Computed values

Q: What does r2SCAN give for an As-site vacancy near the interface of Al2O3 atop As-terminated In0.5Ga0.5As(001) (1.1 Å into the In0.5Ga0.5As from interface 1, the upper As-terminated (001) face of In0.5Ga0.5As against Al2O3, at a site bonded to 1 Al + 1 Ga + 1 In) (remark: one site in one model; one charge is only metastable; not converged with the cell's size; the same calculation in HSE06 missed its lab check)?
A: The E(+3/+2) − EV, with EV of In0.5Ga0.5As is 0.27 eV, the E(+3/+1) − EV, with EV of In0.5Ga0.5As is -0.06 eV and the E(+2/+1) − EV, with EV of In0.5Ga0.5As is -0.39 eV.